GaAs [F-43m], interstitial F at the As core of the perfect 60° dislocation, Burgers vector 1/2⟨110⟩, line along ⟨110⟩, glide plane (111), core structure: glide set, with a 5/7 ring and a single period, one defect per 16.0 Å of line by HSE06 on r2SCAN geometries (remark: not checked against measurements) -> most stable charge state (at the core, Fermi level at mid-gap) 1 e, most stable charge state (in the bulk, Fermi level at mid-gap) -1 e, transition level above the bulk valence band (+1/-1, in the bulk) 0.23 eV
w-AlN, Li-for-Al substitution, charge +1, spin 3/2, about C3v symmetry, nucleus: Al with 4 N at 1.87 to 1.90 Å, 1.9 Å from the atom with the most spin, mean of 6 alike by hybrid DFT (HSE06) -> quadrupole coupling eQVzz/h of ²⁷Al 3.92 MHz, field-gradient asymmetry η 0.44, net spin on the atom (in its Voronoi cell) -0.003 electrons, net s spin on the atom (in its PAW sphere) -0.003 electrons, net p spin on the atom (in its PAW sphere) -0.005 electrons, net d spin on the atom (in its PAW sphere) 0.004 electrons
amorphous InGaZnO_x (In/Ga/Zn molar ratio 2/1/3), O atom (bonded to 1 In and 2 Ga; 2.64 Å from the defect) at interstitial H (charge +1; as a hydroxyl; nearest metals Zn at 2.3 Å, Ga at 2.5 Å, Ga at 2.6 Å, In at 2.6 Å and In at 2.9 Å) by HSE06 on r2SCAN geometries (remark: such values missed their lab check; a learned potential made the glass) -> quadrupole coupling C_Q of ¹⁷O 4.43 MHz
chlorinated monoclinic HfO2(-111), with 2.3 terminal Cl and 6.9 bridging Cl per nm², recoil ejection of Cl from the surface, kick 50° from the outward normal at a random open azimuth to the Cl atom, which has 1 Cl-Hf bond to the surface and is outermost, 1.31 nm² cell at 0 K by r2SCAN molecular dynamics (remark: not checked against measurements; a weaker kick sends it skimming sideways, and might free it in the end; from the kinematics of one elastic head-on hit from behind, so not a sputtering threshold) -> minimum He ion energy to give the threshold recoil 24.5 eV, minimum Ne ion energy to give the threshold recoil 9.64 eV, minimum Ar ion energy to give the threshold recoil 8.95 eV, minimum Kr ion energy to give the threshold recoil 10.7 eV, minimum Xe ion energy to give the threshold recoil 13.3 eV, minimum electron energy to give the threshold recoil 128 keV
amorphous InGaZnO_x (In/Ga/Zn molar ratio 1/4/1), O atom (bonded to 2 In and 1 Ga; to 2 In, 1 Ga and 1 Zn without the defect; 3.07 Å from the defect) at an O vacancy (charge +2; the missing O was bonded to 2 Ga and 1 Zn; nearest metals Zn at 2.0 Å, Ga at 2.4 Å, Ga at 3.0 Å, Zn at 3.5 Å and In at 3.6 Å) by LAK on r2SCAN geometries (remark: such values missed their lab check; a learned potential made the glass) -> quadrupole coupling C_Q of ¹⁷O 3.78 MHz
4H-SiC (P63mc) with V on 1.56% of the Si sites (7.6×10²⁰ cm⁻³), periodic array of neutral dopants, site beside 4 C (quasi-cubic), at the undoped r2SCAN lattice, site symmetry m, no spin-orbit coupling by TASK on r2SCAN geometries (remark: not checked against measurements; another form is close in energy, and other methods may prefer it) -> calculated mean energy of the minority-spin impurity band in the gap (above the valence band edge) 2.85 eV, calculated bottom of the minority-spin impurity band in the gap (above the valence band edge) 2.80 eV, calculated top of the minority-spin impurity band in the gap (above the valence band edge) 2.89 eV, filling of the minority-spin impurity band in the gap 0.0 %, share on V of the minority-spin impurity band in the gap 85 %, share on V's neighbors of the minority-spin impurity band in the gap 2 %
aqueous wet-etch step in which water breaks the Si-F bond of the post-halogen-etch silicon model cluster Si(SiH$_{3}$)$_{3}$-F, extra explicit H2O: 6, medium: pure water, mechanism: associative by ωB97M-V/C-PCM//B3LYP-D4 (remark: this method missed its lab check; no saddle was found, so a constrained structure stands in for it) -> Gibbs energy of the second transition state relative to the separated reactants (Si-F breaks, 25 °C) 80.3 kJ/mol
amorphous InGaZnO_x (In/Ga/Zn molar ratio 2/1/2), Zn atom (bonded to 4 O; 3.48 Å from the defect) at an O vacancy (charge +2; the missing O was bonded to 3 In; nearest metals In at 2.3 Å, In at 2.4 Å, In at 2.5 Å, Zn at 3.2 Å and In at 3.4 Å) by DFT (r2SCAN) (remark: not checked against measurements; a learned potential made the glass; includes a lasting rearrangement of the glass; without the cell's charged background, about 0.2 eV higher per unit of positive charge; with the core hole its sign may differ) -> initial-state Zn 1s binding-energy shift (relative to its element's mean in the defect-free film) 0.41 eV, initial-state Zn 1s binding-energy shift (relative to the same atom without the defect) 0.24 eV